First-principles data

We ran r2SCAN on Al4NP3 [P3m1, trigonal] and found that its hole mass (harmonic mean over directions) is 0.462 m_e.
We ran r2SCAN on Li2AgBiBr6 [R3] and found that its hole mass (harmonic mean over directions) is 1.443 m_e.
We ran PBEsol on Hg2Zn3S4Se [I-4m2] and found that its hole mass (harmonic mean over directions) is 0.153 m_e.
We ran r2SCAN on CaSiN2 [I-42d] and found that its hole mass (harmonic mean over directions) is 1.313 m_e, its shear modulus (Hill average) is 85.21 GPa, its Young's modulus (Hill average) is 215.2 GPa, its elastic constant C11 is 358.8 GPa and its elastic constant C12 is 70.93 GPa.